WSeS/SnS<sub>2</sub> bilayer by HSE06 with r2SCAN's spin-orbit shift -> calculated bandgap of SnS<sub>2</sub> 2.457 eV, calculated bandgap of WSeS 1.904 eV
Ca0.5Pb0.5Hf0.75Ti0.25O3/BiLuO3 on LaAl0.25Lu0.75O3(001) by a dielectric-dependent hybrid+SOC (remark: this method failed a lab check: barrier for electrons) -> band offset CBM(BiLuO<sub>3</sub>) − CBM(Ca<sub>0.5</sub>Pb<sub>0.5</sub>Hf<sub>0.75</sub>Ti<sub>0.25</sub>O<sub>3</sub>) 0.220 eV
P63/mmc Co(0001) on P63mc GaN(0001)A by r2SCAN+rVV10 (remark: this method failed a lab check: work of separation) -> ideal work of separation (W<sub>sep</sub>) 3.18 J/m2
monoclinic HfZrO<sub>4</sub>(001) [ferroelectric hafnia (100)]/ferroelectric orthorhombic HfO<sub>2</sub>(100) by r2SCAN+rVV10 -> ideal work of separation (W<sub>sep</sub>) 3.89 J/m2, shortest nearest-neighbour distance across the interface 2.13 Å, interfacial dipole 0.01 eV
cubic CoCr<sub>2</sub>O<sub>4</sub>(100)/SnSe(010) (Cmcm) by r2SCAN+rVV10 -> ideal work of separation (W<sub>sep</sub>) 0.95 J/m2, shortest nearest-neighbour distance across the interface 2.18 Å, interfacial dipole 0.50 eV
tetragonal CuInS<sub>2</sub>(110)/tetragonal CuGaSe<sub>2</sub>(110) by r2SCAN+rVV10 -> ideal work of adhesion 1.24 J/m2, smallest atom-to-atom distance between the two slabs 2.26 Å, interfacial dipole -0.03 eV
Te substituting for P at the TiN(001)/InP(001) interface, 1.43×10¹⁴ per cm² by r²SCAN (remark: the reference site may not be converged; a lone dopant may differ; an idealized interface; this method failed its lab check on Si and Ge) -> interfacial segregation energy relative to bulk InP -1.33 eV
Ti(0001) on NaF(110) by r2SCAN+rVV10 (remark: this method failed a lab check: a work of adhesion's change between two substrates) -> separation work 1.36 J/m2, work of adhesion (limited to the metal's work of cohesion) 1.36 J/m2, wetting angle 116 deg
HfO<sub>2</sub>(001) (Pbca)/fcc Ni(100) by r2SCAN+rVV10 (remark: this method missed its lab check) -> normal component of the film's electronic dielectric tensor 4.77
corundum-type Mg<sub>4</sub>Nb<sub>2</sub>O<sub>9</sub>(0001) covered by hexagonal Hf<sub>2</sub>S(0001) by r2SCAN+rVV10 with HSE06 band edges (remark: this method failed a lab check: a barrier's change between two metals on one substrate) -> φ<sub>Bn</sub> 0.81 eV, φ<sub>Bp</sub> 4.43 eV
CoSi2 on O-terminated diamond(111) by r²SCAN -> specific interfacial energy -5.11 J/m2
P-6m2 MoP(10-10) on C2/m Sc2Si2O7(110) by r2SCAN+rVV10 (remark: this method failed a lab check: work of separation) -> ideal work of separation (W<sub>sep</sub>) 0.41 J/m2
orthorhombic V<sub>3</sub>B<sub>4</sub>(112)/rhombohedral Cs<sub>2</sub>O(0001) by r2SCAN+rVV10 (remark: this method failed a lab check: work of separation) -> ideal work of separation (W<sub>sep</sub>) 0.63 J/m2
Al0.5Ga0.5P0.625Sb0.375/In0.875Al0.125As0.375P0.625 on In0.4375Ga0.5625As(001) by HSE06+SOC -> band offset CBM(In<sub>0.875</sub>Al<sub>0.125</sub>As<sub>0.375</sub>P<sub>0.625</sub>) − CBM(Al<sub>0.5</sub>Ga<sub>0.5</sub>P<sub>0.625</sub>Sb<sub>0.375</sub>) -0.345 eV, band offset VBM(Al<sub>0.5</sub>Ga<sub>0.5</sub>P<sub>0.625</sub>Sb<sub>0.375</sub>) − VBM(In<sub>0.875</sub>Al<sub>0.125</sub>As<sub>0.375</sub>P<sub>0.625</sub>) 0.281 eV, calculated bandgap of Al<sub>0.5</sub>Ga<sub>0.5</sub>P<sub>0.625</sub>Sb<sub>0.375</sub> 1.297 eV, calculated bandgap of In<sub>0.875</sub>Al<sub>0.125</sub>As<sub>0.375</sub>P<sub>0.625</sub> 1.232 eV
tetragonal MnF<sub>2</sub>(100) covered by hexagonal La(0001) by r2SCAN+rVV10 with HSE06 band edges (remark: this method failed a lab check: a barrier's change between two metals on one substrate) -> φ<sub>Bn</sub> 1.18 eV, φ<sub>Bp</sub> 3.63 eV
GaAs<sub>0.875</sub>Sb<sub>0.125</sub>–In<sub>0.375</sub>Ga<sub>0.625</sub>P heterointerface, coherently strained to (001)-oriented GaAs by HSE06+SOC -> band offset CBM(In<sub>0.375</sub>Ga<sub>0.625</sub>P) − CBM(GaAs<sub>0.875</sub>Sb<sub>0.125</sub>) 0.260 eV, band offset VBM(GaAs<sub>0.875</sub>Sb<sub>0.125</sub>) − VBM(In<sub>0.375</sub>Ga<sub>0.625</sub>P) 0.635 eV, calculated bandgap of GaAs<sub>0.875</sub>Sb<sub>0.125</sub> 1.057 eV, calculated bandgap of In<sub>0.375</sub>Ga<sub>0.625</sub>P 1.951 eV